CF(ads) → C(ads) + F(ads) on Rh(211) / optB88-vdW//rev-vdW-DF2 (remark: the same calculation in rev-vdW-DF2 missed its lab check) / activation barrier relative to the adsorbed reactant: 0.74 eV
single gas-phase pair of neutral Al and Ba atoms, energies in the center-of-mass system, collision at zero impact parameter, lowest state found / scalar-relativistic Hartree-Fock (remark: not checked against measurements) / closest-approach distance at 1000 eV: 0.556 Å / closest-approach distance at 3000 eV: 0.372 Å
alpha-quartz silicon dioxide in P3221, no. 154, mercury dopant on a silicon site (Hg_Si), total magnetic moment 1 μB for q = -1 and 0 μB for q = -2, metastable configuration at q = -2 / DFT-r2SCAN (remark: such values missed their lab check) / luminescence band width at 0 K for capture of an electron by the defect with charge -1: 0.56 eV / emission linewidth at 0 K for hole capture by the -2 charge state: 0.55 eV
thermal ALD recipe for NiSi2 that doses cyclopentadienyl allyl nickel and then Si2H6 onto the Si-terminated NiSi2(111) substrate, doses: 10 Pa for 2 s then 100 Pa for 10 s, with 5 s purges / a mean-field microkinetic model on rev-vdW-DF2 (worse than guessing on published processes) (remark: this model missed its lab check; growth from the precursor alone may be false; the model has no sink for the precursor's carbon, so any that stays limits growth; no sign that the precursor is stable; the precursor may go on decomposing, so the real window may end far lower; the film may be impure) / top of the ALD temperature window over a 50 to 400 °C sweep: 400 °C
bare copper(111), reaction FC6H4NH2 → C6H5FN* + H* (by C-H scission), at a gas pressure of 10 Pa, in a 0.88 nm² simulation cell / transition-state theory on r2SCAN+rVV10 (remark: this method missed its lab check on sticking probabilities; assumes that the H is carried off) / log10 of net reaction events per site per second at 150 °C, disregarding competing reactions: -2.9 / log10 of net reaction events per site per second at 250 °C, disregarding competing reactions: -2.3 / log10 of net reaction events per site per second at 350 °C, disregarding competing reactions: -2.0 / log10 of net reaction events per site per second at 450 °C, disregarding competing reactions: -1.7
amorphous Al2O3 with 7.2 OH/nm², reaction O-H* + GaCl3 → O-GaCl2* + HCl, slab cell with a surface area of 1.11 nm² / r2SCAN+rVV10 (remark: one patch of a glass that a learned potential made; other bonds change too; the saddle covers only part of the step; the slab has a lower form) / Bader partial charge on the reacting O atom in the transition-state structure: -1.48 e / Bader partial charge on the reacting H atom in the transition-state structure: 0.61 e / Bader partial charge on the reacting Ga atom in the transition-state structure: 1.77 e / Bader partial charge on the reacting Cl atom in the transition-state structure: -0.73 e
Ru(0001), with a quarter layer of O in hcp hollows (2×2), surface Ru atom (bonded to 9 Ru, and to N of the adsorbate; 1.2 Å below the adsorbate-free surface's top heavy atom) beside the adsorbed product of the step NH3 → NH2* + H* (NH3 dissociates at a bond to H), coverage 0.99 per nm² / r2SCAN ΔSCF on r2SCAN+rVV10 geometries (remark: the product may have lower forms) / Ru 3d5/2 core-level binding energy (CLBE, Fermi-level reference, aligned to one measured peak): 279.79 eV / Ru 3d5/2 chemical shift referenced to the substrate's own Ru 3d5/2 line: -0.21 eV / Ru 3d5/2 initial-state shift vs. the substrate line: -0.18 eV / final-state term of ΔEB(Ru 3d5/2) relative to the substrate peak: -0.03 eV
the gas-phase dissociative ionization e⁻ + Ge(NH2)3 → Ge(NH2)2 + NH2⁺ + 2 e⁻ / r2SCAN-D4//ωB97X-D3(BJ) (remark: not checked against measurements) / minimum energy thermochemically required for the reaction at 0 K: 12.57 eV
an isolated pair of neutral Hf and Au atoms, lowest electronic state found, relative to the separate atoms / scalar-relativistic PBE0 (remark: not checked against measurements; lacks spin-orbit coupling, which matters here) / interatomic potential at 1.8 Å: 5.495 eV / interatomic potential at 2 Å: 0.258 eV / interatomic potential at 2.2 Å: -1.915 eV
decomposition of adsorbed Rh(PF3)2 to adsorbed Rh(PF3) and adsorbed PF3 on Al/Rh-terminated RhAl(110) / optB88-vdW//rev-vdW-DF2 (remark: this method puts whole depositions too far uphill) / energy of reaction with all species adsorbed separately: 0.08 eV
InGaZnO4 (IGZO) in P2/m, no. 10, tin-vacancy pair (Sn_In–Vac_In), ordered rows of Ga and Zn, defect charge -1, electron spin 1/2, sites: In (6 O neighbours, avg. 2.19 Å) and In (6 O neighbours, avg. 2.19 Å), symmetry ≈ C1 / PBEsol on HSE06 geometries / total spin population on the Ga atoms: 0.00 electrons / total spin population on the In atoms: -0.01 electrons / total spin population on the O atoms: 0.95 electrons / total spin population on the Sn atoms: 0.00 electrons / total spin population on the Zn atoms: 0.06 electrons
single gas-phase pair of neutral He and Ir atoms, lowest-energy electronic state found / scalar-relativistic r2SCAN / energy of the highest occupied orbital at an internuclear distance of 0.1 Å: -6.13 eV / energy of the highest occupied orbital at an internuclear distance of 0.125 Å: -6.15 eV / energy of the highest occupied orbital at an internuclear distance of 0.15 Å: -6.14 eV / energy of the highest occupied orbital at an internuclear distance of 0.2 Å: -5.94 eV / energy of the highest occupied orbital at an internuclear distance of 0.25 Å: -5.78 eV / energy of the highest occupied orbital at an internuclear distance of 0.3 Å: -5.56 eV